| Compound | Case | Method | Result |
|---|---|---|---|
| gas-phase silylation Rh(Me-amd)(CO)2 + SiH4 → Rh(SiH3)(CO)2 + HMe-amd | HMe-amd: N,N'-dimethylacetamidine, Me-amd: N,N'-dimethylacetamidinate | ωB97X-D3(BJ) | length of the newly formed Rh–Si bond in the first product 2.29 Å; Mayer bond order of the new Rh-Si bond in the first product 1.06; Hirshfeld partial charge on the Rh atom of the first product 0.07 e; r_H–N (new bond in product 2) 1.00 Å; Mayer bond order of the second product's new hydrogen–nitrogen bond 0.97 |
| gas-phase silylation Rh(EtCp)(cod) + SiH4 → Rh(SiH3)(cod) + EtCpH | EtCpH: 1-ethylcyclopentadiene, cod: 1,5-cyclooctadiene | ωB97X-D3(BJ) | length of the newly formed Rh–Si bond in the first product 2.33 Å; Mayer bond order of the new Rh-Si bond in the first product 0.93; Hirshfeld partial charge on the Rh atom of the first product 0.24 e; r_H–C (new bond in product 2) 1.11 Å; Mayer bond order of the second product's new hydrogen–carbon bond 0.92 |